crystal	space group	system	theory	remark	result	experimental value
Mg2Zn2S3Te	P3m1	at 2 GPa	LDA	-	V/N 21.7 Å³ per atom	-
CdIn2SiAs4	I-42m	-	SG4	doubtful: the gap is so narrow that the bands may be inverted	hole effective mass (harmonic mean over directions) 0.061 m_e	-
Sn2PbTe3	P6_322	-	r2SCAN-L	-	DOS within ~0.4 eV of E_F 0.147 states/eV per atom	-
Pt5AlP	P4/mmm	-	PBEsol	-	formation energy -0.65 eV atom⁻¹	-
Li2AuGe	F-43m	-	optB88-vdW	-	DOS within ~0.2 eV of E_F 0.272 states/eV per atom; average electron speed at the Fermi level 9.297 10⁵ m/s	-
Pb2MgSnS4	P2/m	-	PBEsol	-	V/N 23.2 Å³ per atom	-
SrLaCuGa	F-43m	-	PET-MAD-S 1.6 (machine-learned potential)	-	lowest optical phonon frequency at Γ (imaginary shown as negative) 26.71 cm^-1	-
V2Ir3Si	P4/mmm	-	LDA	doubtful: it includes the strain energy of another functional's geometry	formation energy -0.51 eV atom⁻¹	-
Ga5AlP3N3	P3m1	-	r2SCAN+D3(BJ)	-	formation energy -0.37 eV atom⁻¹	-
La3Ga2	I4/mmm	+1.5% biaxial strain in the (001) plane	r2SCAN+SOC	-	DOS within ~0.2 eV of E_F 1.138 states/eV per atom; strain-induced change in total energy 2.158 meV atom⁻¹; mean in-plane stress (negative in compression) 0.693 GPa	-
ZrSnSSe3	P3m1	at 0.5 GPa	r2SCAN+D3(BJ)	without LO-TO splitting	top zone-centre optical mode 312 cm^-1	-
delafossite copper aluminum oxide	R-3m	-	HISS	-	calculated electronic band gap 4.45 eV	-
IrPt2Cu	Pmmm	-	optB88-vdW	without LO-TO splitting	top zone-centre optical mode 191 cm^-1	-
ZnO	P63mc	-0.5% biaxial strain in the (11-20) plane	r2SCAN0	-	calculated electronic band gap 3.48 eV	unstrained ZnO (hexagonal): band gap = 3.3 eV (4 K, direct)
NaSbS2 (sodium antimony disulfide)	C2/c	-	PET-MAD-S 1.6 (machine-learned potential)	-	lattice thermal conductivity at 300 K, averaged over x, y and z 1.431 W/m·K; direction-averaged lattice contribution to the thermal conductivity at 300 K with every element isotopically pure 1.436 W/m·K	-
La2TlTe	Cmcm	-	PET-MAD-S 1.6 (machine-learned potential)	-	formation energy -1.22 eV atom⁻¹	-